At the DD-PBE0 on HSE06 geometries level, the Va_{Ga}-Hᵢ complex in wurtzite GaN [P6₃mc, no. 186] (charge +1, spin 3/2, about Cs symmetry, nucleus: Ga with 4 N at 1.93 to 1.95 Å, 1.94 Å from the atom with the most spin) (remark: a state with opposed spins is lower; the ground state is unsure; the isotropic part lacks core polarization) shows an isotropic hyperfine parameter a(⁶⁹Ga) of -31.9 MHz and an anisotropic part (A∥ − a_iso)/2 of the ⁶⁹Ga hyperfine interaction of -0.29 MHz.